crystal & space group & theory & result \\
\hline
CmBr2Cl & Pm & r2SCAN+rVV10 & electron effective mass mn* (density of states) 17 m₀; electron effective density of states (Nc) at 300 K 1.8e+21 cm⁻³; ΔE to next CB (same spin) 0.00 eV; effective hole mass 2.9 m₀; hole density-of-states effective mass 4.0 m₀; NV (300 K) 2e+20 cm⁻³ \\
Cl6 O1 Sr4 & P6_3mc & r2SCAN+rVV10 & electron effective mass mn* (density of states) 0.40 m₀; electron effective density of states (Nc) at 300 K 6.3e+18 cm⁻³; energy separation to the next conduction band 0.58 eV; effective hole mass 8.7 m₀; hole density-of-states effective mass 12 m₀; NV (300 K) 1.1e+21 cm⁻³ \\
Na2MnO2 & C2/c & r2SCAN+U & electron effective mass mn* (density of states) 0.40 m₀; electron effective density of states (Nc) at 300 K 6.3e+18 cm⁻³; ΔE to next CB (same spin) 1.16 eV; effective hole mass 25 m₀; hole density-of-states effective mass 16 m₀; NV (300 K) 1.7e+21 cm⁻³ \\
pyrochlore Nd2Pt2O7 & - & r²SCAN & electron effective mass mn* (density of states) 1.7 m₀; electron effective density of states (Nc) at 300 K 5.4e+19 cm⁻³; energy separation to the next conduction band 0.00 eV; effective hole mass 1.8 m₀; hole density-of-states effective mass 5.9 m₀; NV (300 K) 3.6e+20 cm⁻³ \\
Bi3 Br2 Na1 O4 & Amm2 & r²SCAN & electron effective mass mn* (density of states) 0.74 m₀; electron effective density of states (Nc) at 300 K 1.6e+19 cm⁻³; energy separation to the next conduction band 0.73 eV; effective hole mass 2.1 m₀; hole density-of-states effective mass 3.6 m₀; NV (300 K) 1.7e+20 cm⁻³ \\
F6 Mg2 Zn1 & P-3m1 & r²SCAN & electron effective mass mn* (density of states) 0.55 m₀; electron effective density of states (Nc) at 300 K 1e+19 cm⁻³; energy separation to the next conduction band 1.95 eV; hole density-of-states effective mass 36 m₀; NV (300 K) 5.5e+21 cm⁻³; splitting of the top two valence bands 0.00 eV \\
K2TeBr2Cl4 & I4/m & r2SCAN+rVV10 & electron effective mass mn* (density of states) 2.3 m₀; electron effective density of states (Nc) at 300 K 8.9e+19 cm⁻³; energy separation to the next conduction band 0.66 eV; effective hole mass 1.5 m₀; hole density-of-states effective mass 1.8 m₀; NV (300 K) 5.9e+19 cm⁻³ \\
O9 Rh2 Sr4 Zr1 & P321 & r²SCAN & electron effective mass mn* (density of states) 15 m₀; electron effective density of states (Nc) at 300 K 1.5e+21 cm⁻³; energy separation to the next conduction band 0.00 eV; effective hole mass 23 m₀; hole density-of-states effective mass 18 m₀; NV (300 K) 1.9e+21 cm⁻³ \\
Br1 Cl6 Cs2 Nb1 & P-1 & r2SCAN+rVV10 & electron effective mass mn* (density of states) 5.5 m₀; electron effective density of states (Nc) at 300 K 3.3e+20 cm⁻³; energy separation to the next conduction band 0.00 eV; effective hole mass 3.8 m₀; hole density-of-states effective mass 7.9 m₀; NV (300 K) 5.6e+20 cm⁻³ \\
Cu1 K1 S1 Se2 Th1 & Cmcm & r2SCAN+rVV10 & electron effective mass mn* (density of states) 0.91 m₀; electron effective density of states (Nc) at 300 K 2.2e+19 cm⁻³; energy separation to the next conduction band 0.22 eV; effective hole mass 2.4 m₀; hole density-of-states effective mass 2.9 m₀; NV (300 K) 1.2e+20 cm⁻³ \\
Ag2 Np1 O6 Pb2 & C2/m & r²SCAN & electron effective mass mn* (density of states) 2.3 m₀; electron effective density of states (Nc) at 300 K 9e+19 cm⁻³; ΔE to next CB (same spin) 0.04 eV; separation between Ec↑ and Ec↓ 0.16 eV; hole density-of-states effective mass 17 m₀; NV (300 K) 1.8e+21 cm⁻³ \\
NaPdPS4 & I4/mcm & r²SCAN & electron effective mass mn* (density of states) 1.4 m₀; electron effective density of states (Nc) at 300 K 4.1e+19 cm⁻³; energy separation to the next conduction band 0.27 eV; effective hole mass 1.6 m₀; hole density-of-states effective mass 1.6 m₀; NV (300 K) 5.1e+19 cm⁻³ \\
F10 Pb3 Zr1 & Cmcm & r²SCAN & electron effective mass mn* (density of states) 1.8 m₀; electron effective density of states (Nc) at 300 K 6.1e+19 cm⁻³; energy separation to the next conduction band 0.25 eV; effective hole mass 8.7 m₀; hole density-of-states effective mass 14 m₀; NV (300 K) 1.3e+21 cm⁻³ \\
ordered RbSe0.5S1.5 & C2/c & r2SCAN+rVV10 & electron effective mass mn* (density of states) 4.1 m₀; electron effective density of states (Nc) at 300 K 2.1e+20 cm⁻³; energy separation to the next conduction band 0.75 eV; effective hole mass 2.6 m₀; hole density-of-states effective mass 4.4 m₀; NV (300 K) 2.3e+20 cm⁻³ \\
Ce1 K3 S8 Tm3 & R-3m & r2SCAN+rVV10 & electron effective mass mn* (density of states) 32 m₀; electron effective density of states (Nc) at 300 K 4.6e+21 cm⁻³; energy separation to the next conduction band 0.18 eV; effective hole mass 1.3 m₀; hole density-of-states effective mass 2.9 m₀; NV (300 K) 1.3e+20 cm⁻³ \\
Br9 Cs2 Rb1 Sb2 & P-3m1 & r2SCAN+rVV10 & electron effective mass mn* (density of states) 0.66 m₀; electron effective density of states (Nc) at 300 K 1.4e+19 cm⁻³; energy separation to the next conduction band 0.28 eV; effective hole mass 0.94 m₀; hole density-of-states effective mass 2.2 m₀; NV (300 K) 8.1e+19 cm⁻³ \\
SrAg2SiSe2S2 & C2 & r²SCAN & electron effective mass mn* (density of states) 0.27 m₀; electron effective density of states (Nc) at 300 K 3.5e+18 cm⁻³; energy separation to the next conduction band 1.40 eV; effective hole mass 0.41 m₀; hole density-of-states effective mass 0.43 m₀; NV (300 K) 7.1e+18 cm⁻³ \\
C14H19NO2 & P2_1 & r2SCAN+rVV10 & electron effective mass mn* (density of states) 11 m₀; electron effective density of states (Nc) at 300 K 9e+20 cm⁻³; energy separation to the next conduction band 0.00 eV; effective hole mass 16 m₀; hole density-of-states effective mass 12 m₀; NV (300 K) 1.1e+21 cm⁻³ \\
F6 In1 K2 V1 & P-1 & r2SCAN+U & electron effective mass mn* (density of states) 15 m₀; electron effective density of states (Nc) at 300 K 1.4e+21 cm⁻³; ΔE to next CB (same spin) 1.32 eV; separation between Ec↑ and Ec↓ 1.23 eV; effective hole mass 11 m₀; hole density-of-states effective mass 9.0 m₀ \\
Li7P3S11 & P-1 & r²SCAN & electron effective mass mn* (density of states) 1.8 m₀; electron effective density of states (Nc) at 300 K 6.2e+19 cm⁻³; energy separation to the next conduction band 0.02 eV; effective hole mass 6.5 m₀; hole density-of-states effective mass 9.0 m₀; NV (300 K) 6.8e+20 cm⁻³ \\
PmSmO2Cl2 & P4mm & r²SCAN & electron effective mass mn* (density of states) 0.52 m₀; electron effective density of states (Nc) at 300 K 9.5e+18 cm⁻³; energy separation to the next conduction band 0.38 eV; effective hole mass 2.1 m₀; hole density-of-states effective mass 8.9 m₀; NV (300 K) 6.7e+20 cm⁻³ \\
Na3PaSe4 & Cmmm & r2SCAN+rVV10 & electron effective mass mn* (density of states) 11 m₀; electron effective density of states (Nc) at 300 K 9.5e+20 cm⁻³; energy separation to the next conduction band 0.05 eV; effective hole mass 2.7 m₀; hole density-of-states effective mass 5.3 m₀; NV (300 K) 3.1e+20 cm⁻³ \\
Mg3 O6 W1 & R-3 & r²SCAN & electron effective mass mn* (density of states) 12 m₀; electron effective density of states (Nc) at 300 K 1.1e+21 cm⁻³; energy separation to the next conduction band 0.00 eV; effective hole mass 7.1 m₀; hole density-of-states effective mass 11 m₀; NV (300 K) 8.8e+20 cm⁻³ \\
CH8N10 & P-1 & r2SCAN+rVV10 & electron effective mass mn* (density of states) 7.1 m₀; electron effective density of states (Nc) at 300 K 4.7e+20 cm⁻³; energy separation to the next conduction band 0.02 eV; effective hole mass 10 m₀; hole density-of-states effective mass 11 m₀; NV (300 K) 8.8e+20 cm⁻³ \\